First-principles data

| Formula | Space group | Case | Functional | Remark | Electron affinity χ [eV] |
|---|---|---|---|---|---|
| tetragonal Sr2ZnO2I2 | I4/mmm, #139 | 2D slab, 1 layer | rVV10 | - | 3.97 |
| ScBiTe3 | - | 2D slab | DFT-LDA | doubtful | 4.75 |